DFT results

According to r2SCAN, the (100) surface of β-TiFeH in Pmma (ending in half a plane of H over TiFe) has a moment within spheres of topmost atoms (Ti) of 0.74 μB and a moment within spheres of topmost atoms (Fe) of 2.20 μB.

According to r2SCAN, the (211) surface plane of CuBC4N4 in P-43m (top layer 2 N, then 2 C (out of 3 C), CuBCN and 2 N, from the bulk band edges) has an electron affinity of 4.0 eV.

According to r2SCAN, the (100) surface plane of PbAgLi2 in F-43m (top layer LiAg, then LiPb) has a work function of 3.2 eV.

According to r²SCAN with HSE06 band edges, Be on Al's site in MgAl2S4 in Pnma (site 4c at 0.41 0.25 0.91, in the growth that favours it most) has a formation energy with Fermi level at valence band top (charge +1) of 0.70 eV, a formation energy with Fermi level at valence band top (charge 0) of 1.36 eV and a formation energy with Fermi level at valence band top (charge -1) of 2.27 eV.